DFT results

Formula, Space group, System, Theory, Remark, Result
reaction Al(C2H5)2(hfac)* → Al(C2H5)2* + hfac* on Al/Cu-terminated θ-CuAl2(101), -, hfac: hexafluoroacetylacetonate, r²SCAN+rVV10//rev-vdW-DF2, "the same calculation in rev-vdW-DF2 missed its lab check; the path may rise further; only an estimate, as no saddle converged", E_a from the adsorbed reactant 0.99 eV; apparent activation energy relative to the gas-phase reactant -1.10 eV
CH3 adsorbed on Al/Ir-terminated IrAl(110) precovered with 2.9 CH2CHCH2 per nm², -, 1.02 nm² cell, optB88-vdW//rev-vdW-DF2, the same calculation in rev-vdW-DF2 missed its lab check on clean surfaces, ΔE_ads (negative for stable adsorption) -2.03 eV; coverage-induced change in adsorption energy from the clean surface (positive if weaker) -0.04 eV
Si0.5Ge0.5(100)(2×1) with two H per dimer (one on each atom), -, "etch step (*GeH)(*Si)2SiH + HCl(g) → (*Si)2SiHCl + *GeH2 (HCl breaking the Si-Ge dimer bond), scission of the 2.46 Å bond at the Si center initially coordinated by one H (1.49 Å), two Si (2.35, 2.36 Å) and one Ge (2.46 Å), 1.22 nm² cell", r²SCAN+rVV10, one random arrangement of the alloy, length of the newly formed Si–Cl bond in the product 2.07 Å; length of the newly formed Ge–H bond in the product 1.53 Å
W on Hf's site near the interface of amorphous HfO2 on amorphous SiO2, -, "0.3 Å into the amorphous HfO2 from interface 2, at a site bonded to 7 O", HSE06, one site in one model, "total spin magnetic moment (q = 0) 2 Bohr magnetons; nearest-neighbour distance of the W atom (W–O), q = 0 1.991 Å; partial charge of the tungsten atom from intrinsic atomic orbitals, charge state 0 1.65 e; peak single-atom spin from Hirshfeld population analysis, on W, in the 0 charge state 1.58 Bohr magnetons"
the reaction CH2C* → CHC* + H* on Al/Cu-terminated η2-CuAl(001) (axes b < c < a), -, -, harmonic transition-state theory on RPBE//rev-vdW-DF2, -, "200 °C forward rate constant, log10(k/s⁻¹) 1.6; 300 °C forward rate constant, log10(k/s⁻¹) 3.6; 400 °C forward rate constant, log10(k/s⁻¹) 5.0; log10 of the reverse reaction rate per site in s⁻¹ at unit coverages and 300 °C 7.5"
orthorhombic Cu3Al, #59, "substrate-free layer, 0.89 nm thick, parallel to the (001) plane, 8 atomic planes, both surfaces mixed Al-Cu, terminating cut 0.77 Å above the next Cu plane, b longer than a", PBEsol on rescaled r²SCAN geometries, -, DOS at E_F 0.273 states/(eV atom)
layered hexagonal (held flat) ZnO with Ca on 16.7% of the cation sites, -, "stress-free, one quasi-random Zn40Ca8O48 cell", r²SCAN+rVV10, not checked against measurements, cell length a 3.491 Å; lattice parameter c 4.522 Å
O2 adsorbed on Ir(211) precovered with 1.6 acac per nm², -, "1.82 nm² cell, acac: acetylacetonate", optB88-vdW//rev-vdW-DF2, "the same calculation in rev-vdW-DF2 missed its lab check on clean surfaces; an adsorbed state may be short-lived; only a state on top of the layer, and a chemisorbed one may have been missed; the layer has a lower arrangement that the search missed; the search may have missed a lower arrangement of the layer", ΔE_ads (negative for stable adsorption) -0.26 eV
4H-SiC, #186, "Mo replacing Si (Mo_Si), 4H polytype, charge +1, spin 1/2, on the quasi-cubic site of Si, about Cs symmetry, nucleus: Mo with 4 C at 1.97 to 2.01 Å, part of the defect and with the most spin", r²SCAN on HSE06 geometries, -, atomic spin population (Voronoi partitioning) 0.765 electrons
A-La2O3, -, "N–Si complex (N_O–Si_La), lowest-energy configuration for each charge state", r²SCAN, not checked against measurements, lowest eigenvalue of the elastic dipole tensor in charge state 0 (positive for lattice expansion) -10.3 eV; intermediate eigenvalue of the elastic dipole tensor in charge state 0 (positive for lattice expansion) -9.6 eV; largest eigenvalue of the defect force-dipole tensor at charge 0 (positive when the defect expands the lattice) 2.2 eV
amorphous Si3N4 functionalized with NH2 (4.3/nm²) and NH (4.3/nm²), -, "etch step (*N)2(*NH)Si(NH2) + HCl(g) → (*N)2(*NH)SiCl + NH3(g) (HCl replacing NH2), Si site with initial Si-N bond lengths of 1.71, 1.71, 1.81 and 1.85 Å, cleavage of the 1.71 Å bond, 1.16 nm² surface cell", r²SCAN+rVV10, "a proton is already shared or passed in the adsorbed state; one patch of a glass that a learned potential made; one site of one small amorphous model; the surface is metastable, as it has a lower form", ΔZPE_ads (before reaction) 0.16 eV
isolated Cu adatom on Pt(100), -, -, r²SCAN+rVV10, -, energy change upon incorporation by exchange with a surface atom 0.435 eV